First-principles data

According to r²SCAN, HfTi5Fe6 [Cmmm] has a g(E_F) of 0.17 per eV per atom.